DFT results

| Compound | System | Theory | Remark | Result |
|---|---|---|---|---|
| uncovered cubic TaN(100) in a distorted form | reaction Ru(EtCp)(NC4H4) → Ru(EtCp)* + NC4H4* (Ru(EtCp)(NC4H4) = (ethylcyclopentadienyl)(pyrrolyl)ruthenium), 1.54 nm² cell, gas at 10 Pa | transition-state theory on rev-vdW-DF2//r2SCAN+rVV10 | this method missed its lab check on sticking probabilities; a higher saddle may lie on the way; a structure isn't fully relaxed; its electronic state is in doubt; the adsorbed molecule has a nearly broken bond; the ideal slab's distortion is peculiar to this cell | Arrhenius activation energy of the reaction from the adsorbed state (250 °C) 0.38 eV; log10 of the rate constant of the reaction from the adsorbed state in s⁻¹ (250 °C) 9.2; log10 of the forward rate per site in s⁻¹, ignoring the reverse reaction (250 °C) 4.2 |
| clean TiN(100) surface | inhibitor layer of p-toluidine (bound by toluidine → C7H8N* + ½ H2), 1.78 nm² cell | r2SCAN+rVV10 | this method missed its lab check on layers' densities and losses | reaction energy per added molecule (from 0 to 0.6 per nm²) -1.39 eV |
| a-Al$_2$O$_3$ (7.2 OH/nm²) | trimethylindium adsorbed on a full inhibitor layer of aniline (bound by aniline + OH* → C6H6N* + H2O; 4.5 per nm²), less one molecule per cell,, 1.11 nm² cell | HSE06-D3(BJ)//r2SCAN+rVV10 | not checked against measurements; one patch of a glass that a learned potential made; the slab has a lower form | molecular adsorption energy (negative if bound) -1.15 eV |
| amorphous MoO3 with 4.1 OH per nm² (a model of molybdenum's native oxide) | reaction O-H* + Ru(tmm)(CO)3 → O-Ru(CO)3(tmm·H)* (Ru(tmm)(CO)3 = tricarbonyl(trimethylenemethane)ruthenium) at a full inhibitor layer of aniline (bound by aniline + OH* → C6H6N* + H2O; 2.7 per nm²), 1.46 nm² cell, gas at 10 Pa | transition-state theory on HSE06-D3(BJ)//r2SCAN+rVV10 | not checked against measurements; a structure isn't fully relaxed; a surface atom is drawn up, over an unknown barrier; from a constrained structure, not a true saddle; one patch of a glass that a learned potential made; the product can fall back, so it assumes a further step that takes 1 s; with estimated vibrations | log10 of the net rate per site in s⁻¹, ignoring competing reactions (150 °C) -16.1; log10 of the net rate per site in s⁻¹, ignoring competing reactions (250 °C) -15.6; log10 of the net rate per site in s⁻¹, ignoring competing reactions (350 °C) -15.2 |
| a-HfO$_2$ (6.7 OH/nm²) | reaction Hf(NMe2)4 → HfC8H24N4(H)* (in which the surface's O-H bond parts, with what it took from the surface in brackets; Hf(NMe2)4 = tetrakis(dimethylamido)hafnium) at a full inhibitor layer of HCOOH (bound by HCOOH + OH* → CHO2* + H2O; 6.7 per nm²), less one molecule per cell,, 1.19 nm² cell, gas at 10 Pa | transition-state theory on rev-vdW-DF2//r2SCAN+rVV10 | not checked against measurements; an unconfirmed saddle; one patch of a glass that a learned potential made; with estimated vibrations | log10 of the rate constant of the reaction from the adsorbed state in s⁻¹ (250 °C) 4.9 |
| a-SiO$_2$ (4.1 OH/nm²) | H2O adsorbed on a full inhibitor layer of butyl(dimethylamino)dimethylsilane (bound by SiMe2(nBu)(NMe2) + H* → SiC6H15* + C2H7N; 2.1 per nm²), 1.45 nm² cell | r2SCAN+rVV10 | this method missed its lab check on layers' densities and losses; one patch of a glass that a learned potential made; the slab has a lower form | molecular adsorption energy (negative if bound) -0.55 eV |
| bare molybdenum(110) | AlCl3 adsorbed on a full inhibitor layer of aniline (bound by aniline → C6H6N* + ½ H2; 2.6 per nm²), 1.54 nm² cell | transition-state theory on rev-vdW-DF2//r2SCAN+rVV10 | not checked against measurements; with estimated vibrations | Arrhenius activation energy of molecular desorption (250 °C) 1.52 eV; log10 of the rate constant of molecular desorption in s⁻¹ (150 °C) -1.3; log10 of the rate constant of molecular desorption in s⁻¹ (250 °C) 2.2; log10 of the rate constant of molecular desorption in s⁻¹ (350 °C) 4.6 |
| bare copper(111) | bis(cyclopentadienyl)dimethylhafnium adsorbed on a full inhibitor layer of pyridine (bound by pyridine → C5H4N* + ½ H2; 4.7 per nm²), less one molecule per cell,, 1.48 nm² cell, gas at 10 Pa | transition-state theory on rev-vdW-DF2//r2SCAN+rVV10 | not checked against measurements; with estimated vibrations | log10 of the equilibrium fractional coverage by the intact molecule, ignoring reactions (250 °C) -9.1 |
| β-Si$_3$N$_4$(0001) with Si-H and NH surface densities of 6.0 and 6.0 nm⁻² | reaction N-H* + Hf(NMe2)4 → N-Hf(NMe2)3* + HNMe2 (Hf(NMe2)4 = tetrakis(dimethylamido)hafnium), 1.50 nm² cell | r2SCAN+rVV10 | this method missed its lab check on barriers | activation barrier (from the adsorbed state) 0.97 eV; transition-state energy (relative to the separated reactants) 0.14 eV |
| bare W(110) | reaction [C5H7O2]* + Hf(MeCp)2Me2 → Me* + [C5H7O2]Hf(MeCp)2Me* (Hf(MeCp)2Me2 = dimethylbis(methylcyclopentadienyl)hafnium) at a full inhibitor layer of acetylacetone (enol) (bound by Hacac → C5H7O2* + ½ H2; 2.7 per nm²), 1.48 nm² cell, gas at 10 Pa | transition-state theory on rev-vdW-DF2//r2SCAN+rVV10 | not checked against measurements; a higher saddle may lie on the way; an unconfirmed saddle; the product can fall back, so it assumes a further step that takes 1 s; with estimated vibrations | log10 of the net rate per site in s⁻¹, ignoring competing reactions (150 °C) -23.7; log10 of the net rate per site in s⁻¹, ignoring competing reactions (250 °C) -19.9; log10 of the net rate per site in s⁻¹, ignoring competing reactions (350 °C) -18.4 |
| bare ruthenium(0001) | reaction [C8H17S]* + HfCl4 → Cl* + [C8H17S]HfCl3 at a full inhibitor layer of 1-octanethiol (bound by OctSH → C8H17S* + ½ H2; 5.7 per nm²), 1.57 nm² cell, gas at 10 Pa | transition-state theory on rev-vdW-DF2//r2SCAN+rVV10 | not checked against measurements; from a constrained structure, not a true saddle; the top may be a constrained point on the way into the layer; with estimated vibrations | Arrhenius activation energy of the reaction from the adsorbed state (250 °C) 3.36 eV; log10 of the rate constant of the reaction from the adsorbed state in s⁻¹ (250 °C) -20.0; log10 of the reaction probability per collision (250 °C) -35.1 |
| OH/H-terminated Si$_{0.5}$Ge$_{0.5}$(100) (Si-OH and Ge-H on every dimer, alternating from side to side along the row) | MoO2Cl2 adsorbed, 1.22 nm² cell, gas at 10 Pa | transition-state theory on r2SCAN+rVV10 | not checked against measurements; a lower, reacted state exists; one random arrangement of the alloy | log10 of the equilibrium fractional coverage by the intact molecule, ignoring reactions (250 °C) -5.6 |